DFT results

SrBa₂Sb₂ (space group P4/mbm, #127) was studied in r²SCAN+rVV10, where its theoretical band gap equals 0.00 eV.
Ga₄MgSr₂Ge₃ (space group P4̄m2, #115) was studied in DFT-r2SCAN, where its permittivity at 633 nm (ε1) equals 0.79 and its permittivity at 633 nm (ε2) equals 29.
Within DFT-r2SCAN, BiLaSr₂O₆ (space group C2/m, #12) is found to have a mean electron mass of 0.55 m_e.
Pt₃Pd₂Ti₃ (space group Immm, #71) was studied in DFT-r2SCAN, where its field gradient Vzz (Pd) equals 4.31 ×10²¹ V/m², its field gradient's asymmetry (Pd) equals 0.55, its quadrupole coupling size (Pd) equals 68.8 MHz and its highest NQR line (Pd) equals 19.6 MHz.
LaCu2Sb2 (space group Cmcm) was studied in DFT-r2SCAN, where its mean interband ε2 from 800 to 2500 nm equals 24.
Within DFT-r2SCAN, RuMg₂O₄ (space group P4₁22, #91) is found to have a hole mass (in the ab plane) of 18 m_e and a hole mass (along c) of 3.0 m_e.
MnCo₂O₆ (space group P1̄, #2) was studied in r²SCAN+U+rVV10, where its shear modulus equals 47.6 GPa, its Young's modulus equals 119 GPa, its Poisson ratio equals 0.25, its density equals 4.92 g/cm³, its hydrostatic bulk modulus equals 47.0 GPa and its universal anisotropy index equals 12.
VCr₂Te₆ (space group C2/m, #12) was studied in r²SCAN+rVV10, where its largest spin moment within a sphere equals 2.99 μB.
PtNiHf₄ (space group I422, #97) was studied in DFT-r2SCAN, where its permittivity at 633 nm (ε1) equals -5.7 and its permittivity at 633 nm (ε2) equals 20.
Sc₃CSe₂ (space group C2/m, #12) was studied in DFT-r2SCAN, where its states at the Fermi level equals 0.36 per eV per atom.
LaMoB4 (space group Pbam) was studied in DFT-r2SCAN, where its electron mass (along a) equals 0.58 m_e, its electron mass (along b) equals 0.65 m_e and its electron mass (along c) equals 0.78 m_e.
InPd₁₄Mg (space group P4/mmm, #123) was studied in DFT-r2SCAN, where its absorption of a small sphere in water (400 to 700 nm) equals 18 μm²/μm³ and its absorption of a small sphere in water (700 to 1350 nm) equals 3.6 μm²/μm³.
Within DFT-r2SCAN, AuPd₂Mg₃Y₃ (space group P6̄2m, #189) is found to have a unscreened plasma energy of free electrons of 3.61 eV, a least unscreened plasma energy over polarisations of 2.70 eV, a lowest plasmon of 11.15 eV, a plasmonic quality −ε1/ε2 at 633 nm of 0.52, a sunlight absorbed by an opaque piece of 35 % and a daylight through a 10 nm film of 31 %.
perovskite holmium manganite was studied in r²SCAN+U, where its electron density of states mass equals 2.0 m_e, its effective density of conduction states at 300 K equals 7.2e+19 per cm³, its distance to the next conduction band of its spin equals 0.38 eV, its distance to the conduction bottom of the other spin equals 1.90 eV, its hole mass equals 2.6 m_e and its hole density of states mass equals 2.7 m_e.
Zn₄Pt₂La₃ (space group C2/m, #12) was studied in DFT-r2SCAN, where its elastic constant (C11) equals 84.2 GPa, its elastic constant (C12) equals 74.2 GPa, its elastic constant (C13) equals 58.4 GPa, its elastic constant (C22) equals 122 GPa, its elastic constant (C23) equals 72.7 GPa and its elastic constant (C33) equals 101 GPa.
Within DFT-r2SCAN, UPaCoS₄ (space group P1̄, #2) is found to have a nearest neighbours (Co–S) of 2.24 Å, a nearest neighbours (Pa–S) of 2.71 Å and a nearest neighbours (U–S) of 2.76 Å.
CaErO₄B (space group Pnma, #62) was studied in DFT-r2SCAN, where its hole mass (along c) equals 1.3 m_e, its hole mass (along a) equals 4.3 m_e and its hole mass (along b) equals 7.2 m_e.
Within DFT-r2SCAN, Cu₂BiBa₂S₅ (space group C2/m, #12) (remark: metallic, and in good metals electrons carry most of the heat) is found to have a bulk over shear modulus of 2.08, a longitudinal sound speed of 4.09 km/s, a transverse sound speed of 2.21 km/s, a mean sound speed of 2.47 km/s, a Debye temperature of 256 K and a minimum lattice thermal conductivity of 0.57 W/(m K).
Within DFT-r2SCAN, Pd₉Ti₂Te (space group P4/mmm, #123) is found to have a states at Fermi level with spin-orbit coupling of 0.51 per eV per atom.
SnZnLa₂Se₅ (space group Cmc2₁, #36) was studied in DFT-HSE06, where its theoretical least direct gap equals 1.30 eV, its theoretical band gap with spin-orbit coupling equals 0.92 eV and its theoretical least direct gap with spin-orbit coupling equals 1.29 eV.
Within DFT-HSE06, Tb₃Se₄ (space group I4̄3d, #220) (remark: 4f levels left out) is found to have a theoretical band gap of 0.00 eV.
Within DFT-r2SCAN, Zr2Ni2Pd2InAl (space group P-4m2) is found to have an absorption of a small sphere in water (400 to 700 nm) of 15 μm²/μm³ and an absorption of a small sphere in water (700 to 1350 nm) of 8.9 μm²/μm³.
PaLaKS₄ (space group Imma, #74) was studied in DFT-HSE06, where its theoretical least direct gap equals 1.80 eV.
PdNi₂Zr (space group P4/mmm, #123) was studied in DFT-r2SCAN, where its absorption of a small sphere in water (400 to 700 nm) equals 7.4 μm²/μm³ and its absorption of a small sphere in water (700 to 1350 nm) equals 1.5 μm²/μm³.